formula & system & method & remark & adsorption energy for molecular (undissociated) adsorption, negative if favorable [eV] \\
\hline
bare TiN(100) slab & ZrCl4 adsorbed on a full inhibitor layer of butanethiol (bound by BuSH → C4H9S* + ½ H2; 5.6 per nm²), less one molecule per cell,, surface cell area 1.78 nm² & optB88-vdW//r²SCAN+rVV10 & not checked against measurements; its electronic state is in doubt; the reference layer relaxed to a lower form & -0.50 \\